First-principles data

With RPBE ΔSCF on r²SCAN+rVV10 geometries, we obtain for a P atom (bonded to 3 Cl, and to 2 Si of the surface) of intact adsorbed PCl3 on bare NiSi(010), in the setting Pnma, whose b is the shortest axis (coverage 0.89 per nm²) (remark: not checked against measurements; the thin slab distorts; the surface is metastable, as it has a lower form; at best metastable, as a reacted form is lower) a core-level P 2p3/2 binding-energy shift (relative to P bonded to 3 Cl in gaseous PCl3, after adding the adsorbate-free surface's work function) of -4.20 eV.
Calculations on a P atom (in C4H11O3P; bonded to 3 O and C) of reacted BuPO3H2 (bonded to the surface, from which Cl came loose) on Si(100)-(2×1), with one Cl on each dimer atom (coverage 0.42 per nm²) with r²SCAN ΔSCF on r²SCAN+rVV10 geometries (remark: not checked against measurements; other products may be lower) yield a core-level P 2p3/2 binding-energy shift (relative to P bonded to 3 O and C in gaseous BuPO3H2) of 0.92 eV, an initial-state part of the P 2p3/2 shift (relative to P bonded to 3 O and C in gaseous BuPO3H2) of 2.58 eV and a final-state (screening) part of the P 2p3/2 shift (relative to P bonded to 3 O and C in gaseous BuPO3H2) of -1.66 eV.